{"formula": "GaCuLaCa(1 1 0) slab", "sg": "#216", "case": "12.8 Å thin film", "xc": "hybrid DFT (HSE06)", "remark": "doubtful: it includes the strain energy of another functional's geometry", "surface formation energy [J/m²]": 0.81}
{"formula": "In2PdLa2(0 0 1) slab", "sg": "#12", "case": "11.3 Å thin film", "xc": "hybrid DFT (HSE06)", "remark": "doubtful: it includes the strain energy of another functional's geometry", "surface formation energy [J/m²]": 0.80}
{"formula": "PtTe(10-10) slab", "sg": "#194", "case": "3.7 Å thin film", "xc": "PET-OMat-S (machine-learned potential)", "surface formation energy [J/m²]": 0.25}
{"formula": "Fe2Ge(1 1 0) slab", "sg": "#139", "case": "10.8 Å thin film", "xc": "DFT (PBEsol)", "surface formation energy [J/m²]": 1.16}
{"formula": "ScZrIrAg", "sg": "F-43m", "case": "(110) surface, 9.3 Å film", "xc": "hybrid DFT (HSE06)", "remark": "doubtful: it includes the strain energy of another functional's geometry", "surface formation energy [J/m²]": 1.37}
{"formula": "MgLaIrSi2", "sg": "I-4m2", "case": "(100) surface, 8.2 Å film", "xc": "MACE-MPA-0 (machine-learned potential)", "surface formation energy [J/m²]": 1.21}
{"formula": "Nb3TiC2N2(1 0 0) slab", "sg": "#139", "case": "10.9 Å thin film", "xc": "optB88-vdW", "remark": "doubtful: it includes the strain energy of another functional's geometry", "surface formation energy [J/m²]": 1.66}
{"formula": "Zn3CdMgTe5(0 1 0) slab", "sg": "#8", "case": "4.4 Å thin film", "xc": "PET-OMAD-S (machine-learned potential)", "surface formation energy [J/m²]": 0.26}
{"formula": "Al2Pd4Mg3(0001) slab", "sg": "#164", "case": "8.4 Å thin film", "xc": "r2SCAN+rVV10", "remark": "doubtful: it includes the strain energy of another functional's geometry", "surface formation energy [J/m²]": 1.08}
{"formula": "MoVNb2(1 1 0) slab", "sg": "#216", "case": "8.9 Å thin film", "xc": "WC", "remark": "doubtful: it includes the strain energy of another functional's geometry", "surface formation energy [J/m²]": 2.62}
{"formula": "Y2ZrAs3", "sg": "I4/mmm", "case": "(100) surface, 8.0 Å film", "xc": "hybrid DFT (HSE06)", "remark": "doubtful: it includes the strain energy of another functional's geometry", "surface formation energy [J/m²]": 1.34}
{"formula": "Sn2Al3CoSc3(10-10) slab", "sg": "#189", "case": "18.0 Å thin film", "xc": "DFT-LDA", "remark": "doubtful: it includes the strain energy of another functional's geometry", "surface formation energy [J/m²]": 1.27}
{"formula": "SnGe3(11-20) slab", "sg": "#148", "case": "15.5 Å thin film", "xc": "r2SCAN+SOC", "remark": "doubtful: it includes the strain energy of another functional's geometry", "surface formation energy [J/m²]": 0.77}
{"formula": "CoLaSb2(1 0 0) slab", "sg": "#129", "case": "10.9 Å thin film", "xc": "hybrid DFT (HSE06)", "remark": "doubtful: it includes the strain energy of another functional's geometry", "surface formation energy [J/m²]": 0.88}
{"formula": "Al5Ni2Pt2Rh(1 1 0) slab", "sg": "#123", "case": "8.3 Å thin film", "xc": "r2SCAN+rVV10", "surface formation energy [J/m²]": 1.76}
{"formula": "Au2Ni4Si7(0 0 1) slab", "sg": "#12", "case": "22.4 Å thin film", "xc": "DFT-LDA", "remark": "doubtful: it includes the strain energy of another functional's geometry", "surface formation energy [J/m²]": 2.30}
{"formula": "InTi3N(0 1 0) slab", "sg": "#12", "case": "8.3 Å thin film", "xc": "DFT (PBEsol)", "surface formation energy [J/m²]": 1.82}
{"formula": "RhIr2(0 0 1) slab", "sg": "#71", "case": "16.2 Å thin film", "xc": "HISS", "remark": "doubtful: it includes the strain energy of another functional's geometry", "surface formation energy [J/m²]": 3.77}
{"formula": "SnIrCa(10-10) slab", "sg": "#189", "case": "6.2 Å thin film", "xc": "DFT (PBEsol)", "surface formation energy [J/m²]": 1.17}
{"formula": "InGaAl2O6", "sg": "C2/c", "case": "(001) surface, 10.4 Å film", "xc": "HSE12s+SOC", "remark": "doubtful: it includes the strain energy of another functional's geometry", "surface formation energy [J/m²]": 1.14}
{"formula": "Sn2CuAu2Ni(1 0 0) slab", "sg": "#71", "case": "7.9 Å thin film", "xc": "SCAN+rVV10", "remark": "doubtful: it includes the strain energy of another functional's geometry", "surface formation energy [J/m²]": 1.13}
{"formula": "PdAuSnBi", "sg": "P3m1", "case": "(11-20) surface, 8.6 Å film", "xc": "SCAN+rVV10", "remark": "doubtful: it includes the strain energy of another functional's geometry", "surface formation energy [J/m²]": 0.90}
{"formula": "Pt8Ag", "sg": "P-31m", "case": "(0001) surface, 20.4 Å film", "xc": "DFT (r2SCAN)", "surface formation energy [J/m²]": 1.58}
{"formula": "FeBi2", "sg": "I4/mcm", "case": "(101) surface, 6.5 Å film", "xc": "DFT (PBEsol)", "surface formation energy [J/m²]": 0.51}
{"formula": "Al4NiYGe2(11-20) slab", "sg": "#166", "case": "6.1 Å thin film", "xc": "SevenNet-0 (machine-learned potential)", "surface formation energy [J/m²]": 0.97}
{"formula": "Al4Mo(1 0 0) slab", "sg": "#87", "case": "13.1 Å thin film", "xc": "HISS", "remark": "doubtful: it includes the strain energy of another functional's geometry", "surface formation energy [J/m²]": 1.98}
{"formula": "Ga4Fe4Y3(0 0 1) slab", "sg": "#217", "case": "7.3 Å thin film", "xc": "DFT (PBEsol)", "surface formation energy [J/m²]": 1.70}
{"formula": "Ga5YLa4(1 1 0) slab", "sg": "#123", "case": "10.3 Å thin film", "xc": "DFT (PBEsol)", "surface formation energy [J/m²]": 0.96}
{"formula": "TaBa2N3(0 0 1) slab", "sg": "#15", "case": "13.2 Å thin film", "xc": "MACE-MPA-0 (machine-learned potential)", "surface formation energy [J/m²]": 0.60}
{"formula": "Ti4VPd3", "sg": "P4/mmm", "case": "(110) surface, 6.1 Å film", "xc": "DFT (r2SCAN)", "surface formation energy [J/m²]": 1.96}
{"formula": "MoTiC(1 1 0) slab", "sg": "#109", "case": "6.0 Å thin film", "xc": "DFT (r2SCAN)", "surface formation energy [J/m²]": 2.91}
{"formula": "Al2GaAs3(10-10) slab", "sg": "#186", "case": "6.9 Å thin film", "xc": "DFT (r2SCAN)", "surface formation energy [J/m²]": 0.70}